Simulation summary

When tetragonal Sc2TiZn3 (P4/mmm, no. 123) is calculated with PET-MAD-S 1.6 (machine-learned potential), the shear modulus (Hill average) is 36.45 GPa, the Young's modulus (Hill average) is 95.05 GPa, the elastic constant C11 is 103.2 GPa, the elastic constant C12 is 68.15 GPa, the elastic constant C13 is 68.58 GPa and the elastic constant C33 is 109.8 GPa.
When Pb replacing In (3-fold site) in rhombohedral indium(I) sulfide (R-3m, no. 166) (on 1 of 16 sublattice sites) is calculated with r2SCAN meta-GGA, the substitution energy is 0.43 eV.
We ran PBEsol+SOC on monoclinic TiTa2Te4(110) (C2/m, no. 12) (t_film = 3.5 Å) and found that its work function is 4.26 eV.
When Na replacing Cs (10-fold site) in tetragonal Cs3MnI5 (I4/mcm, no. 140) (on 1 of 12 sublattice sites) is calculated with HSE06 hybrid DFT, the theoretical widest gap near the Fermi level is 4.169 eV, the theoretical gap between filled and empty levels is 4.169 eV, the net spin moment of the cell is 20 μB and the largest spin moment on one atom is 4.619 μB.
When In replacing Al (10-fold site) in tetragonal NiAl2 (I4/mmm, no. 139) (on 1 of 20 sublattice sites) is calculated with HSE12, the density of states within about 0.4 eV of the Fermi level is 0.278 states/eV per atom.
When Ga replacing Zn in tetragonal BaLa2ZnO5 (I4/mcm, no. 140) (on 1 of 4 sublattice sites) is calculated with PBEsol+D3(BJ) (remark: doubtful: it includes the strain energy of another functional's geometry), the substitution energy is 1.08 eV.
We ran PBEsol+DMFT on tetragonal Ir4Ni (I4/m, no. 87) and found that its largest lasting moment of a d shell in the paramagnet is 0.181 μB, its largest instantaneous moment of a d shell is 1.064 μB and its mass enhancement of the quasiparticles is 1.180.
We ran DFT (PBEsol) on the (100) surface of Cd4HgO5 (C2/m) (14.4 Å film) and found that its surface energy is 1.37 J/m2.
We ran r2SCAN meta-GGA on I replacing Se in zincblende beryllium selenide (dopant: I, 6.25%) and found that its lattice constant a is 5.198 Å, its mean distance from the doped site to its 4 nearest neighbours is 2.578 Å and its change in volume per atom is 2.080 %.
When a neutral vacant Zn site (next to 1 S and 3 Se) in trigonal CdZn3S3Se (P3m1, no. 156) (32-atom cell, chemical potentials of the pure elements) is calculated with r2SCAN meta-GGA, the formation energy is 3.88 eV.
We ran DFT-LDA on monoclinic ordered In0.5Al0.5Se(010) (Cc, no. 9) (t_film = 4.3 Å) and found that its theoretical band gap is 1.59 eV.
We ran vdW-DF3-opt1 on YSc2CBi (P2/m) and found that its density of states within about 0.4 eV of the Fermi level is 0.785 states/eV per atom.